formula; symmetry; theory; result
SrMn2B6; Immm; DFT (r2SCAN); "N_4d(EF) of Sr in states/(eV·Sr atom) 0.12; N_3d(EF) of Mn in states/(eV·Mn atom) 0.45; N_2p(EF) of B in states/(eV·B atom) 0.11"
GdTiO3Cl; C2/m; DFT (r2SCAN); "hole effective mass along a direction 15° from [10−1] 3.6 m0; hole effective mass along b 5.7 m0; hole effective mass along a direction 13° from [101] 5.7 m0"
MgZr5In6; C2/m; DFT (r2SCAN); "L* 76; CIELAB a* 1; b* value 1; colour coordinate C* (CIELAB) 2"
Ti4MnRh5; P4/mmm; DFT (r2SCAN); "interband contribution to ε2 at 0.5 eV 62; interband contribution to ε2 at 0.75 eV 34; interband contribution to ε2 at 1 eV 26; interband contribution to ε2 at 1.25 eV 23; interband contribution to ε2 at 1.5 eV 20; interband contribution to ε2 at 2 eV 17"